DFT results

## demicheleite-(Br) (bismuth sulfobromide) (No. 62)
r2SCAN+rVV10 results
ρ_calc: 6.49 g/cm^3
formation energy ΔEcp relative to the most competing phases: -41 meV/atom
cohesive energy: 3.02 eV per atom
experimental value: density 6.83 g/cm³ (298 K, X-ray)

## S3O4Cl4 (No. 1)
rev-vdW-DF2 results
formation enthalpy: -0.70 eV per atom

## ErIr2B2 (Fddd)
GGA-PBE results
formation enthalpy: -0.73 eV per atom

## V2TiMgN4 (No. 58)
r²SCAN results
formation enthalpy: -1.45 eV per atom